Simulation summary

Crystal  Symmetry  Case  Method  Result
LiAlSnS₄  I-4  -  rev-vdW-DF2  magnetic moment per atom 0.00 μ_B/atom
KNa2  P-3m1  -  DFT (r2SCAN)  computed band gap 0.00 eV
AgMgGaTe₃  Cc  -  r²SCAN+rVV10  magnetic moment per atom 0.00 μ_B/atom
Ge₂VO₆  C2/c  -  HSE06, on the structure from r²SCAN+U, of the electrons alone, at long wavelengths  birefringence δ 0.089; RI 1.938
LaCoGe₃  I4mm  -  DFT (r2SCAN)  magnetic moment per atom 0.00 μ_B/atom
CdAl4As4S  P1  -  HSE06, on the structure from r²SCAN, of the electrons alone, at long wavelengths  HSE06 birefringence 0.054; refractive index from the HSE06 hybrid functional 2.784
V₂MnB₂  P4/mbm  -  r²SCAN+DMFT at 600 K with a fixed double counting  DMFT-calculated visible light transmission (VLT) through a 10 nm metal layer 16 %; paramagnetic gap from the DMFT optics calculation 0.0 eV; ∫σ_DMFT(ω)dω/∫σ_band(ω)dω for ħω below 0.5 eV 93 %; DMFT absorption coefficient at 5000 nm 32.3 per μm; 5000 nm optical reflectivity within DMFT 88 %; DMFT solar absorptance of a flat surface 39.9 %
Mn₃Se₂S₄  Pbca  -  DFT (r2SCAN)  formation enthalpy -0.67 eV/atom
popovite (Cu₅O₂(AsO₄)₂)  -  -  Boltzmann equation in r²SCAN+U  wave-like tunneling fraction of the lattice thermal conductivity at 300 K from the Boltzmann transport equation with r2SCAN+U 18.00 %; mean phonon Γ/ω (r2SCAN+U, 300 K) 4.0 %
BaMg₂Sn₂  P4/nmm  -  DFT (r2SCAN)  magnetic moment per atom 0.00 μ_B/atom
Sr₂AsBr  R-3m  -  r²SCAN+rVV10  magnetic moment per atom 0.00 μ_B/atom
Y₄Zr₃O₁₂  P-1  -  DD-r²SCANH with spin-orbit coupling  computed band gap 6.83 eV
Pd₅Se₂ (100) surface  C2/c  -  DFT (r2SCAN)  surface energy γ 0.64 J m-2
TiNbSbO₆  P-1  -  DFT (r2SCAN)  formation enthalpy -2.64 eV/atom
Al₄Sb₃As  P-43m  -  perturbation theory (r²SCAN)  AMSET input high-frequency relative permittivity 9.8
AlGeO₃  P-31m  -  Boltzmann equation in r²SCAN  wave-like tunneling fraction of the lattice thermal conductivity at 300 K from the Boltzmann transport equation with r2SCAN 1.00 %; r2SCAN Boltzmann-transport lattice thermal conductivity anisotropy (highest/lowest direction) at 300 K 1.53; r2SCAN BTE phonon thermal conductivity κ_ph in the direction of poorest heat conduction at 300 K 33.10 W/m·K; mean relative spectral width of the phonon modes at 300 K from Boltzmann transport theory at the r²SCAN level 0.60 %; orientationally averaged κ_lat at 300 K from r2SCAN 44.81 W/m·K
ThAsSe  P4/nmm  wavelength: 555, thickness: 200  DFT (PBEsol)  smallest principal value of ħω_p 1.47 eV; principal plasma energy ratio ħω_p,mid/ħω_p,max 1; reflectance R at λ = 555 nm 31 %; plasmonic figure of merit −ε′/ε″ at 555 nm 0.00; CIE L* 64; redness (a*) 3
SrCu₂O₂  I4₁/amd  temperature: 300  DFT (PBEsol)  c-axis lattice thermal conductivity at 300 K (BTE, PBEsol) 2.25 W/m·K
InGa2AlO6  Pna21  -  r²SCAN with the gap of HSE06, with independent particles  largest principal refractive index at 450 nm 1.92
Sn₃SiO₈  P3₂21  -  DFT (r2SCAN)  average volume per atom 15.6 Å3/atom
mercury(I) monofluorophosphate  Ibam  -  r²SCAN+rVV10  formation enthalpy -1.69 eV/atom
MgZr3C2  P63/mmc  -  r²SCAN with the coupling to phonons  γ (r2SCAN, with SOC correction if any) 8.30 mJ/(mol K²)
TlCuZrS3  Cmcm  -  hybrid DFT (HSE06)  300 K lattice thermal conductivity (LTC) along a from the Peierls–Boltzmann equation using HSE06 2.02 W/m·K; HSE06-BTE κ_l ∥ b at 300 K 0.26 W/m·K; κ_L,c (300 K, BTE, HSE06) 1.56 W/m·K; MFP below which phonons contribute 50% of κ_lat at 300 K (HSE06, BTE) 3.5 nm; isotropic average of κ_l at 300 K in the absence of isotopic disorder (HSE06 Boltzmann transport calculation) 1.29 W/m·K; τ_4ph⁻¹/τ_tot⁻¹ for heat-carrying phonons at T = 300 K (HSE06, Boltzmann equation) 20.2 %
Mg₂Ga₂Se₅  P-3m1  -  DD-r²SCANH with spin-orbit coupling  offset of the lowest direct gap above the band gap computed with DD-r²SCANH 0.00 eV